Calculated properties

| Formula | Space group | Theory | Result |
|---|---|---|---|
| La3Ir2Al4 | C2/m | DFT (r2SCAN) | mean Bader basin volume (La) 23.9 Å³; mean Bader basin volume (Ir) 33.4 Å³; mean Bader basin volume (Al) 16.9 Å³ |
| YSb2 | C2/m | r2SCAN+rVV10 | permittivity at 633 nm (ε1) 2.8; permittivity at 633 nm (ε2) 12 |
| LaRuSb2 | P4/nmm | r2SCAN+rVV10 | permittivity at 633 nm (ε1) -4.8; permittivity at 633 nm (ε2) 13 |
| PtRu2(NH3)10Cl10 | C2/m | r2SCAN+rVV10 | mean Bader charge (Pt) 1.08 e; mean Bader charge (Ru) 1.36 e; mean Bader charge (N) -1.13 e; mean Bader charge (H) 0.43 e; mean Bader charge (Cl) -0.54 e |
| BaTi4S8 | R-3m | DFT (r2SCAN) | plasma frequency 2.39 eV; rms Fermi velocity 3.47 ×10⁵ m/s; resistivity times mean free path 30.6 ×10⁻¹⁶ Ω m²; lowest plasma frequency 0.44 eV; highest plasma frequency 2.91 eV; resistivity times mean free path along best axis 20.7 ×10⁻¹⁶ Ω m² |
| Ca5PbBr12 | C2/m | r2SCAN+rVV10 | mean Bader basin volume (Ca) 13.8 Å³; mean Bader basin volume (Pb) 25.0 Å³; mean Bader basin volume (Br) 40.7 Å³ |
| CaAg2Ga | R-3m | DFT (r2SCAN) | absorption of a small sphere in water (400 to 700 nm) 38 μm²/μm³; absorption of a small sphere in water (700 to 1350 nm) 3.6 μm²/μm³ |
| ordered Sc2AsTe0.5Se0.5 | P2/m | DFT (r2SCAN) | nearest neighbours (Sc–As) 2.66 Å; nearest neighbours (Sc–Se) 2.86 Å; nearest neighbours (Sc–Te) 2.92 Å |
| Sr3Y2UP6 | C2/m | r2SCAN+rVV10 shifted to the HSE06 gap | refractive index at long wavelengths 3.28; electronic permittivity 10.8; refractive index at 589 nm 3.81; birefringence at long wavelengths 0.226; birefringence at 589 nm 0.484; onset of direct absorption at 1 per μm 1.46 eV |
| Ta2VB6 | P6/mmm | DFT (r2SCAN) | nearest neighbours (B–B) 1.77 Å; nearest neighbours (V–B) 2.31 Å; nearest neighbours (Ta–B) 2.42 Å |
| ErCuW2O8 | P-1 | DFT (r2SCAN) | formation energy -2.47 eV per atom |
| Tb2Ni2In | P4/mbm | DFT (r2SCAN) | mean Bader charge (Tb) 1.40 e; mean Bader charge (Ni) -1.06 e; mean Bader charge (In) -0.67 e |
| ZrV | P4/nmm | DFT (r2SCAN) | states at the Fermi level per eV per atom of its element (Zr 4d) 0.94; states at the Fermi level per eV per atom of its element (V 3d) 0.58 |
| NiCoTeO6 | P4_2nm | r2SCAN+U | other spins edge below the valence band top 0.27 eV; other spins edge above the conduction band bottom 1.41 eV |
| PbFe2(P2O7)2 | P-1 | r2SCAN+U | shear modulus 44.8 GPa; Young's modulus 113 GPa; Poisson ratio 0.26; density 4.26 g/cm³; hydrostatic bulk modulus 72.2 GPa; universal anisotropy index 1.3 |
| MgZrRh4Zn2 | P4/mmm | DFT (r2SCAN) | bulk modulus 173 GPa |
| K4Na2Si6O15 | C2/c | DFT (r2SCAN) | electrons per atom (filled shells, K 3p) 6.0; band centre from the valence band top (filled shells, K 3p) -11.34 eV; electrons per atom (filled shells, Si 3p) 0.9; band centre from the valence band top (filled shells, Si 3p) -4.41 eV; electrons per atom (filled shells, O 2p) 5.2; band centre from the valence band top (filled shells, O 2p) -2.46 eV |
| Li2Sn5Cl12 | C2/m | r2SCAN+rVV10 | nearest neighbours (Li–Cl) 2.39 Å; nearest neighbours (Sn–Cl) 2.63 Å |
| CaEu2SbO6 | P2_1/c | DFT (r2SCAN) | elastic constant (C11) 227 GPa; elastic constant (C12) 109 GPa; elastic constant (C13) 87.3 GPa; elastic constant (C22) 232 GPa; elastic constant (C23) 86.9 GPa; elastic constant (C33) 221 GPa |
| SrCeNi2Ge4 | Amm2 | DFT (r2SCAN) | states at the Fermi level 0.47 per eV per atom |
| Ca8AuGa2 | C2/m | DFT (r2SCAN) | mean Bader basin volume (Ca) 18.8 Å³; mean Bader basin volume (Au) 66.7 Å³; mean Bader basin volume (Ga) 59.4 Å³ |
| LaSbF8 | P2_1/m | r2SCAN shifted to the HSE06 gap | refractive index at 589 nm (perpendicular to the ab plane) 1.48; refractive index at 589 nm (along a) 1.49; refractive index at 589 nm (along b) 1.51 |
| Sr4IrBi | C2/c | DFT (r2SCAN) | plasma frequency 1.74 eV; rms Fermi velocity 3.27 ×10⁵ m/s; resistivity times mean free path 57.5 ×10⁻¹⁶ Ω m²; lowest plasma frequency 1.33 eV; highest plasma frequency 2.09 eV; resistivity times mean free path along best axis 41.5 ×10⁻¹⁶ Ω m² |
| ScZrCoRu | P4mm | DFT (r2SCAN) | field gradient's asymmetry (Co) 0.00; quadrupole coupling size (Co) 16.7 MHz; highest NQR line (Co) 3.58 MHz; field gradient Vzz (Ru) 1.69 ×10²¹ V/m²; field gradient's asymmetry (Ru) 0.00; quadrupole coupling size (Ru) 18.8 MHz |